Computed values

compound, space group, method, calculated VBM–CBM gap [eV]
Sr2AlZrO6, Fm-3m, r2SCAN, 0.0
Ag2SrBaTe2F2, P4mm, HSE06, 2.3
Sn2PtMg8, Immm, r2SCAN, 0.0
RaSbO2At, Cmcm, r2SCAN+rVV10, 2.7
AgCaP, P-62m, HSE06, 0.1
Zn5ScLa4, P4/mmm, r2SCAN, 0.0
Pt2TiScSr, I-4m2, r2SCAN, 0.0
VBiTlCl6, P-31c, HSE06, 3.1
TaLiK2O4, I-4, HSE06, 5.9
Nb2NiSr3O9, P-3m1, HSE06, 4.1
RhCoSi, P4/nmm, HSE06, 0.0
GaLi4F7, F-43m, HSE06, 8.8